Calculated properties

With r²SCAN+rVV10 shifted to the HSE06 gap, we obtain for Rb2Y2Se3S [No. 156] an ordinary index no at 589 nm (E ⊥ c) of 2.38 and an index of refraction for c-polarized light (589 nm) of 2.27.

Calculations on Cs3Mn2Br2Cl5 [I4/mmm] with r²SCAN+U+rVV10 shifted to the HSE06 gap yield an ordinary index no at 589 nm (E ⊥ c) of 1.79 and an index of refraction for c-polarized light (589 nm) of 1.80.

Calculations on BaSrTe2 [No. 123] with r²SCAN shifted to the HSE06 gap+SOC yield an ordinary index no at 589 nm (E ⊥ c) of 2.55 and an index of refraction for c-polarized light (589 nm) of 2.54.

With r²SCAN+rVV10 shifted to the HSE06 gap, we obtain for C9H10BrNO4S [No. 2] a refractive index at 45° from [001] at a wavelength of 589 nm of 1.60, a real part of the refractive index at 589 nm with the electric field 40° off the b axis of 1.80 and a refractive index at 48° from [001] at a wavelength of 589 nm of 1.88.